Formula & System & Method & Remark & Result \\
\hline
B segregated at the Σ5 (210)[001] symmetric tilt grain boundary in fcc Ir & substituting for Ir on the boundary plane, one solute atom per 0.83 nm² & r²SCAN & this method missed its lab check; the solute relaxes over 1 Å off that site & segregation energy from an interstitial site in bulk Ir (negative if bound) -1.00 eV \\
interfacial N at coincident Ir(111)/Ti(0001) & area per solute 1.02 nm², surface cell ratio 16:13, relative rotation 13.9°, residual Ti strain 2.7% / 2.7% & r²SCAN & not checked against measurements; an idealized interface, with no sites tried inside the Ti; the interface's composition is only metastable; a lower structure may exist & segregation energy from an interstitial site in bulk Ir (negative if bound) (most stable site) -5.04 eV \\
H impurity at the coincidence-matched Ir(111)/Ta(110) (bcc) heterointerface & area per solute 0.77 nm², surface cell ratio 6:5, relative rotation 19.5°, residual Ta strain 0.8% / -1.3% & PBEsol & not checked against measurements; an idealized interface, with no sites tried inside the Ta & segregation energy from an interstitial site in bulk Ir (negative if bound) (most stable site) -1.20 eV \\
C segregant at the N-terminated Ir(111)/WC-type TaN(0001) coincidence interface & substituting on the most compressed Ir site, one solute atom per 1.02 nm², matched at 16:13 surface cells, rotated by 13.9°, TaN strained by 2.7% and 2.7% & r²SCAN & not checked against measurements; an idealized interface, with no sites tried inside the TaN; the solute relaxes over 1 Å off that site & segregation energy from an interstitial site in bulk Ir (negative if bound) -0.75 eV \\